Calculated properties

| Compound | Space group | Method | Remark | Energy of mixing from FeNb2S6 and FeNb2Te6 in the C2/m structure [meV/atom] |
|---|---|---|---|---|
| FeNb2Te3S3 | Cm | MACE-MPA-0 (machine-learned potential) | doubtful: it includes the strain energy of another functional's geometry | -12.55 |